## tetragonal LaIrP [I4_1md]
r²SCAN results
mean density of states in a window of roughly ±0.2 eV centred on E_F: 0.574 states/eV per atom
direction-averaged Drude plasma frequency: 3.190 eV
ħω_p,ab: 3.333 eV
Drude ħω_p (c-axis component): 2.884 eV
direction-averaged ρλ: 19.64 10⁻¹⁶ Ω m²
basal-plane resistivity scaling figure of merit (ρ_0λ): 17.74 10⁻¹⁶ Ω m²

## tetragonal LaPtAsF [P4/nmm]
r2SCAN+SOC results
mean density of states in a window of roughly ±0.2 eV centred on E_F: 0.651 states/eV per atom

## rhombohedral MgSnTe2 [R-3m], under 0.5 GPa pressure
r²SCAN results
mean density of states in a window of roughly ±0.2 eV centred on E_F: 0.016 states/eV per atom

## YPt2Ag3 [Imm2]
HISS results
mean density of states in a window of roughly ±0.2 eV centred on E_F: 0.220 states/eV per atom

## trigonal HfTi2MoN4 [P3m1]
mBEEF results
mean density of states in a window of roughly ±0.2 eV centred on E_F: 0.535 states/eV per atom

## orthorhombic HfNb3Sn2 [Amm2]
LAK results
mean density of states in a window of roughly ±0.2 eV centred on E_F: 0.635 states/eV per atom

## tetragonal La2NiN2 [I4/mmm]
GGA-PBEsol results
mean density of states in a window of roughly ±0.2 eV centred on E_F: 0.265 states/eV per atom
VRH shear modulus G: 56.01 GPa
E_Hill: 145.7 GPa
elastic stiffness c11: 203.5 GPa
elastic stiffness c12: 87.55 GPa
elastic stiffness c13: 61.34 GPa

## tetragonal SrMg2InSn [I4mm], [110]–[001] shear strain: +5.4%
WC results
mean density of states in a window of roughly ±0.2 eV centred on E_F: 0.278 states/eV per atom

## tetragonal TiTa2Mn [P4/mmm]
GGA-PBEsol results
mean density of states in a window of roughly ±0.2 eV centred on E_F: 1.013 states/eV per atom
Fermi-surface average of v_F: 3.972 10⁵ m/s
VRH shear modulus G: 78.75 GPa
E_Hill: 208.4 GPa
elastic stiffness c11: 358.0 GPa
elastic stiffness c12: 118.5 GPa

## hexagonal molybdenum diarsenide [P6_3/mmc], constrained to the CrAs2 lattice
r2SCAN-L results
mean density of states in a window of roughly ±0.2 eV centred on E_F: 0.154 states/eV per atom

## orthorhombic Zn2CuAl [Cmmm]
r²SCAN results
mean density of states in a window of roughly ±0.2 eV centred on E_F: 0.265 states/eV per atom
Fermi-surface average of v_F: 10.71 10⁵ m/s
direction-averaged Drude plasma frequency: 8.627 eV
direction-averaged ρλ: 8.307 10⁻¹⁶ Ω m²

## MoSi2-type Ti2Zn
HSE results
mean density of states in a window of roughly ±0.2 eV centred on E_F: 0.576 states/eV per atom
Fermi-surface average of v_F: 4.108 10⁵ m/s

## orthorhombic Ca2AuNi2 [Immm], constrained to the Ca2RhNi2 lattice
GGA-PBEsol results
mean density of states in a window of roughly ±0.2 eV centred on E_F: 0.567 states/eV per atom
direction-averaged Drude plasma frequency: 3.889 eV
direction-averaged ρλ: 15.35 10⁻¹⁶ Ω m²

## tetragonal RhCo3Al4 [P4/mmm]
mBEEF results
mean density of states in a window of roughly ±0.2 eV centred on E_F: 0.422 states/eV per atom

## FeGa2Si [P63/mmc], -1.2% biaxial strain in the (0001) plane
r²SCAN results
mean density of states in a window of roughly ±0.2 eV centred on E_F: 0.365 states/eV per atom
strain energy per atom: 4.734 meV atom⁻¹
average of the two in-plane principal stresses (tension taken as positive): -4.859 GPa

## trigonal BaLaPt2Zn2 [P-3m1]
PBEsol+SOC results
remark: doubtful
mean density of states in a window of roughly ±0.2 eV centred on E_F: 0.555 states/eV per atom